Computed values

compound  system  theory  remark  r(Al-N), bond formed, in the product geometry [Å]
(0001) surface of InN, hydrogen-terminated away from the reaction site  reaction AlCl3(g) + NH2* → NH(AlCl2)* + HCl(g) (exchange with a surface group; the two bonds swap partners) at a surface In atom, H on 3 of every 4 surface atoms, including a neighbouring In, 1.30 nm² slab cell  r²SCAN+rVV10  other bonds change too; the surface rearranged as it relaxed  1.76